ScZr₂Cu₃Al₃ (space group Amm2)
functional: r2SCAN+SOC
DOS within ~0.2 eV of EF: 0.510 states/eV per atom